Formula	Case	Functional	Remark	Initial-state In 1s binding-energy shift (relative to its element's mean in the defect-free film) [eV]	Initial-state In 1s binding-energy shift (relative to the same atom without the defect) [eV]
amorphous form of InGaZnO4	In atom (bonded to 6 O; 3.99 Å from the defect) at an O vacancy (charge 0; the missing O was bonded to 2 In and 2 Zn; nearest metals In at 1.4 Å, Zn at 1.8 Å, In at 2.4 Å, Zn at 2.8 Å and In at 3.8 Å)	r2SCAN	not checked against measurements; a learned potential made the glass; with the core hole its sign may differ	-0.24	-0.27
amorphous multicomponent oxide with In, Ga and Zn cations in a mole ratio of 3:1:2	In atom (bonded to 5 O; 3.30 Å from the defect) at interstitial H (charge +1; as a hydroxyl; nearest metals Zn at 2.3 Å, Ga at 2.4 Å, Zn at 2.7 Å, In at 2.8 Å and Ga at 2.9 Å)	r2SCAN	not checked against measurements; a learned potential made the glass; without the cell's charged background, about 0.2 eV higher per unit of positive charge; with the core hole its sign may differ	0.59	0.35
amorphous multicomponent oxide with In, Ga and Zn cations in a mole ratio of 10:1:1	In atom (bonded to 6 O; to 5 O without the defect; 3.64 Å from the defect) at an O vacancy holding two H (charge 0; as two H on metals; the missing O was bonded to 3 In and 1 Zn; nearest metals In at 2.1 Å, In at 2.2 Å, Zn at 2.3 Å, In at 3.1 Å and In at 3.2 Å)	r2SCAN	not checked against measurements; a learned potential made the glass; with the core hole its sign may differ	0.14	0.23
amorphous multicomponent oxide with In, Ga and Zn cations in a mole ratio of 5:1:6	In atom (with a share of the trapped electrons; neighbours O at 2.08, 2.16, 2.27 and 2.30 Å; nearest metal Ga at 2.85 Å; 1.77 Å from the defect) at an O vacancy (charge 0; the missing O was bonded to 1 In, 1 Ga and 2 Zn; nearest metals Ga at 1.7 Å, In at 1.8 Å, Zn at 1.9 Å, Zn at 2.8 Å and Zn at 2.9 Å)	r2SCAN	not checked against measurements; a learned potential made the glass; with the core hole its sign may differ	-0.13	0.22
amorphous form of In2O3	In atom (bonded to 4 O; to 5 O without the defect; 3.29 Å from the defect) at interstitial H (charge +1; as a hydroxyl; nearest metals In at 2.7 Å, In at 2.8 Å, In at 3.1 Å, In at 3.2 Å and In at 3.2 Å)	r2SCAN	not checked against measurements; a learned potential made the glass; includes a lasting rearrangement of the glass; without the cell's charged background, about 0.2 eV higher per unit of positive charge; with the core hole its sign may differ	0.19	0.20
amorphous multicomponent oxide with In, Ga and Zn cations in a mole ratio of 5:1:3	In atom (bonded to 6 O; to 5 O without the defect; 2.52 Å from the defect) at interstitial H (charge +1; as a hydroxyl; nearest metals Zn at 2.4 Å, In at 2.5 Å, In at 2.8 Å, In at 3.0 Å and In at 3.1 Å)	r2SCAN	not checked against measurements; a learned potential made the glass; without the cell's charged background, about 0.2 eV higher per unit of positive charge; with the core hole its sign may differ	0.14	0.04
amorphous In-Ga-Zn oxide (In:Ga:Zn = 2:1:2)	In atom (with a share of the trapped electrons; neighbours O at 2.17, 2.17, 2.37, 2.47 and 2.56 Å; nearest metal In at 2.79 Å; 3.9 Å from the defect) at an O vacancy holding one H (charge -1; as H on metal; the missing O was bonded to 1 In, 1 Ga and 1 Zn; nearest metals Ga at 1.9 Å, Zn at 1.9 Å, In at 2.2 Å, In at 3.5 Å and Ga at 3.5 Å)	r2SCAN	not checked against measurements; a learned potential made the glass; it may ionize in a larger cell; metals trap two of the electrons, and in HSE06 such forms are almost never as stable as charge +1; without the cell's charged background, about 0.2 eV higher per unit of positive charge; with the core hole its sign may differ	0.17	-0.32
amorphous multicomponent oxide with In, Ga and Zn cations in a mole ratio of 3:1:1	In atom (bonded to 6 O; 3.80 Å from the defect) at interstitial H (charge -1; as a hydroxyl; nearest metals In at 2.7 Å, In at 2.8 Å, In at 2.9 Å, Ga at 2.9 Å and Zn at 3.1 Å)	r2SCAN	not checked against measurements; a learned potential made the glass; it may ionize in a larger cell; metals trap two of the electrons, and in HSE06 such forms are almost never as stable as charge +1; includes a lasting rearrangement of the glass; without the cell's charged background, about 0.2 eV higher per unit of positive charge; with the core hole its sign may differ	-0.52	-0.01
amorphous multicomponent oxide with In, Ga and Zn cations in a mole ratio of 4:2:3	In atom (bonded to 6 O; 3.45 Å from the defect) at interstitial H (charge -1; as H on metal; nearest metals Zn at 1.6 Å, In at 1.9 Å, In at 2.4 Å, In at 3.1 Å and In at 3.2 Å)	r2SCAN	not checked against measurements; a learned potential made the glass; usually not the lowest form at this charge; includes a lasting rearrangement of the glass; without the cell's charged background, about 0.2 eV higher per unit of positive charge; with the core hole its sign may differ	-0.25	0.01
amorphous multicomponent oxide with In, Ga and Zn cations in a mole ratio of 1:3:2	In atom (bonded to 5 O; to 6 O without the defect; 2.46 Å from the defect) at an O vacancy (charge 0; the missing O was bonded to 3 In and 1 Ga; nearest metals Ga at 1.7 Å, In at 2.2 Å, In at 2.5 Å, In at 2.6 Å and Zn at 3.1 Å)	r2SCAN	not checked against measurements; a learned potential made the glass; with the core hole its sign may differ	0.15	0.30
amorphous In-Zn mixed oxide with a molar In-to-Zn ratio of 1:1	In atom (neighbours O at 2.11, 2.15, 2.25 and 2.31 Å; H at 1.80 Å; nearest metal Zn at 3.06 Å; 1.8 Å from the defect) at an O vacancy holding one H (charge -1; as H on metal; the missing O was bonded to 2 In and 1 Zn; nearest metals In at 1.9 Å, Zn at 2.1 Å, In at 2.2 Å, In at 3.2 Å and Zn at 3.6 Å)	r2SCAN	not checked against measurements; a learned potential made the glass; the structure isn't a minimum in HSE06; it may ionize in a larger cell; metals trap two of the electrons, and in HSE06 such forms are almost never as stable as charge +1; without the cell's charged background, about 0.2 eV higher per unit of positive charge; with the core hole its sign may differ	0.70	0.38
amorphous multicomponent oxide with In, Ga and Zn cations in a mole ratio of 4:1:1	In atom (bonded to 5 O; 3.27 Å from the defect) at interstitial H (charge +1; as a hydroxyl; nearest metals Zn at 2.5 Å, In at 2.6 Å, Ga at 2.6 Å, In at 2.7 Å and In at 3.0 Å)	r2SCAN	not checked against measurements; a learned potential made the glass; without the cell's charged background, about 0.2 eV higher per unit of positive charge; with the core hole its sign may differ	-0.18	-0.37
amorphous multicomponent oxide with In, Ga and Zn cations in a mole ratio of 2:2:1	In atom (bonded to 5 O; 2.75 Å from the defect) at interstitial H (charge +1; as a hydroxyl; nearest metals Ga at 2.3 Å, Ga at 2.4 Å, Ga at 2.6 Å, Zn at 2.7 Å and In at 2.7 Å)	r2SCAN	not checked against measurements; a learned potential made the glass; without the cell's charged background, about 0.2 eV higher per unit of positive charge; with the core hole its sign may differ	0.02	0.10
amorphous In-Ga-Zn oxide (In:Ga:Zn = 1:3:6)	In atom (bonded to 5 O; 3.18 Å from the defect) at interstitial H (charge +1; as a hydroxyl; nearest metals Zn at 2.2 Å, Zn at 2.4 Å, Zn at 2.4 Å, Ga at 2.6 Å and Zn at 2.8 Å)	r2SCAN	not checked against measurements; a learned potential made the glass; includes a lasting rearrangement of the glass; without the cell's charged background, about 0.2 eV higher per unit of positive charge; with the core hole its sign may differ	0.14	0.09
amorphous In-Ga-Zn oxide (In:Ga:Zn = 3:2:1)	In atom (bonded to 6 O; 2.74 Å from the defect) at interstitial H (charge -1; as a hydroxyl; nearest metals In at 2.6 Å, In at 2.7 Å, In at 2.9 Å, In at 2.9 Å and Ga at 3.2 Å)	r2SCAN	not checked against measurements; a learned potential made the glass; it may ionize in a larger cell; metals trap two of the electrons, and in HSE06 such forms are almost never as stable as charge +1; without the cell's charged background, about 0.2 eV higher per unit of positive charge; with the core hole its sign may differ	-0.35	0.05
amorphous multicomponent oxide with In, Ga and Zn cations in a mole ratio of 2:1:3	In atom (bonded to 5 O; 3.22 Å from the defect) at an O vacancy (charge 0; the missing O was bonded to 1 In, 2 Ga and 1 Zn; nearest metals Ga at 1.5 Å, In at 1.9 Å, Zn at 2.0 Å, Ga at 2.4 Å and In at 3.2 Å)	r2SCAN	not checked against measurements; a learned potential made the glass; with the core hole its sign may differ	0.10	-0.05
amorphous In-Ga-Zn oxide (In:Ga:Zn = 2:1:1)	In atom (bonded to 6 O; 3.87 Å from the defect) at an O vacancy holding one H (charge -1; as H on metal; the missing O was bonded to 2 In and 1 Ga; nearest metals Ga at 1.5 Å, In at 1.7 Å, In at 2.3 Å, Ga at 3.8 Å and In at 3.9 Å)	r2SCAN	not checked against measurements; a learned potential made the glass; metals trap two of the electrons, and in HSE06 such forms are almost never as stable as charge +1; without the cell's charged background, about 0.2 eV higher per unit of positive charge; with the core hole its sign may differ	0.09	-0.10
amorphous multicomponent oxide with In, Ga and Zn cations in a mole ratio of 1:2:1	In atom (bonded to 6 O; 3.58 Å from the defect) at an O vacancy holding two H (charge 0; as two H on metals; the missing O was bonded to 1 Ga and 3 Zn; nearest metals Zn at 1.7 Å, Zn at 1.9 Å, Zn at 1.9 Å, Ga at 2.4 Å and In at 3.5 Å)	r2SCAN	not checked against measurements; a learned potential made the glass; includes a lasting rearrangement of the glass; with the core hole its sign may differ	-0.21	-0.08
amorphous In-Ga oxide (In:Ga = 2:1)	In atom (neighbours O at 2.09, 2.13, 2.15 and 2.15 Å; H at 1.83 Å; nearest metal Ga at 3.25 Å; 1.83 Å from the defect) at an O vacancy holding one H (charge +1; as H on metal; the missing O was bonded to 2 In and 1 Ga; nearest metals Ga at 1.9 Å, In at 2.0 Å, In at 2.1 Å, Ga at 3.4 Å and In at 3.6 Å)	r2SCAN	not checked against measurements; a learned potential made the glass; without the cell's charged background, about 0.2 eV higher per unit of positive charge; with the core hole its sign may differ	0.23	0.55
amorphous In-Ga mixed oxide with a molar In-to-Ga ratio of 1:1	In atom (bonded to 5 O; 3.98 Å from the defect) at interstitial H (charge +1; as a hydroxyl; nearest metals Ga at 2.4 Å, In at 2.6 Å, In at 2.6 Å, In at 2.9 Å and In at 3.2 Å)	r2SCAN	not checked against measurements; a learned potential made the glass; without the cell's charged background, about 0.2 eV higher per unit of positive charge; with the core hole its sign may differ	-0.07	0.01
amorphous In-Ga mixed oxide with a molar In-to-Ga ratio of 3:1	In atom (bonded to 6 O; to 5 O without the defect; 3.92 Å from the defect) at interstitial H (charge -1; as H on metal; nearest metals Ga at 1.5 Å, In at 2.3 Å, In at 2.5 Å, In at 3.3 Å and Ga at 3.4 Å)	r2SCAN	not checked against measurements; a learned potential made the glass; usually not the lowest form at this charge; includes a lasting rearrangement of the glass; without the cell's charged background, about 0.2 eV higher per unit of positive charge; with the core hole its sign may differ	-0.09	-0.14
amorphous In-Zn oxide (In:Zn = 1:3)	In atom (bonded to 5 O; 2.54 Å from the defect) at an O vacancy holding two H (charge +2; as one H on metal and a hydroxyl; the missing O was bonded to 3 In and 1 Zn; nearest metals Zn at 2.1 Å, In at 2.1 Å, In at 2.2 Å, In at 2.7 Å and Zn at 2.8 Å)	r2SCAN	not checked against measurements; a learned potential made the glass; without the cell's charged background, about 0.2 eV higher per unit of positive charge; with the core hole its sign may differ	0.20	0.06
amorphous In-Zn oxide (In:Zn = 5:1)	In atom (neighbours O at 2.08, 2.13, 2.15, 2.18 and 2.21 Å; H at 1.89 Å; nearest metal Zn at 3.13 Å; 1.89 Å from the defect) at an O vacancy holding one H (charge +1; as H on metal; the missing O was bonded to 4 In; nearest metals In at 2.2 Å, In at 2.3 Å, In at 2.5 Å, In at 2.7 Å and Zn at 2.9 Å)	r2SCAN	not checked against measurements; a learned potential made the glass; without the cell's charged background, about 0.2 eV higher per unit of positive charge; with the core hole its sign may differ	-0.15	-0.02